Computed values

| Formula | System | Functional | Remark | -1/-2 trap level above the valence band edge of amorphous Si₃N₄ [eV] |
|---|---|---|---|---|
| substitutional B at a Si dangling-bond site back-bonded to three N atoms near the SiO₂/Si₃N₄ interface | 6.8 Å into the amorphous Si3N4 from interface 1 | HISS | one site in one model; a metastable level in HSE06; the carrier is trapped on other atoms nearby; the same calculation in HSE06 missed its lab check | 3.20 |